DFT results

Crystal  Symmetry  Case  Theory  Shortest Ar-W distance [Å]  Shortest Ar-C distance [Å]  Distance of Ar from the nearest ideal C site (a vacated one) [Å]  Length of Ar's hop [Å]
tungsten monocarbide  P-6m2  interstitial Ar (Arᵢ) diffusion, Ar on the C site with that atom kicked out in the ground state, at the highest saddle point for 3D diffusion, where Ar has 5 W and 4 C neighbors and host C is off-lattice  DFT (r2SCAN)  2.10  2.18  1.42  2.07